First-principles data

ωB97M-V with measured sublimation enthalpies gives the reaction WOCl4(g) + 3 SiH(CH3)3(g) → W(s) + 5/2 SiCl(CH3)3(g) + 1/2 SiCl3CH3(g) + CO(g) + 3 H2(g) (remark: this method missed its lab check) a reaction enthalpy at 298 K of -1.80 eV.
CCSD(T) with measured sublimation enthalpies and rev-vdW-DF2's formation energy of the solid gives the net deposition reaction Mo(C₆H₆)₂ (g) + 2 SiH₃CH₃ (g) -> MoSi₂ (s) + 7 C₂H₂ (g) + 5 H₂ (g) a reaction enthalpy at 298 K of 12.45 eV.
CCSD(T) with measured sublimation enthalpies gives the reaction Pt(CH3)3Cp(g) + 5 chd(g) → Pt(s) + 5 C6H6(g) + CpH(g) + 3 H2(g) + 3 CH4(g) (chd: 1,3-cyclohexadiene) a reaction enthalpy at 298 K of -4.43 eV.
ωB97M-V with measured sublimation enthalpies and rev-vdW-DF2's formation energy of the solid predicts that the reaction TiF4(g) + 7/2 SiHCl3(g) + 4 H2(g) → TiSi2(s) + SiHF3(g) + 1/2 SiF2(g) + 21/2 HCl(g) (remark: this method missed its lab check) has a reaction enthalpy at 298 K of 6.77 eV.
ωB97M(2) with measured sublimation enthalpies gives the reaction NiCp(NO)(g) → Ni(s) + 5/2 C2H2(g) + NO(g) (remark: the same calculation in ωB97M-V missed its lab check) a reaction enthalpy at 298 K of 5.94 eV.
ωB97M(2) with measured sublimation enthalpies predicts that the reaction Ir(CH2CHCH2)(CO)3(g) + 3/4 N2H4(g) → Ir(s) + 3/2 C2H4(g) + 3 CO(g) + H2(g) + 3/4 N2(g) (remark: the same calculation in ωB97M-V missed its lab check) has a reaction enthalpy at 298 K of 1.34 eV.
ωB97M(2) with measured sublimation enthalpies and rev-vdW-DF2's formation energy of the solid predicts that the reaction of gaseous Ni(CO)₄ with 2 Si₂H₆(g) to give solid NiSi₂, 4 CO(g), 2 H₂(g) and 2 SiH₄(g) (remark: the same calculation in ωB97M-V missed its lab check) has a reaction enthalpy at 298 K of 2.19 eV.
CCSD(T) with measured sublimation enthalpies gives the reaction Ru(PhEt)(chd)(g) → Ru(s) + PhEt(g) + chd(g) (PhEt: ethylbenzene, chd: 1,3-cyclohexadiene) a reaction enthalpy at 298 K of -0.52 eV.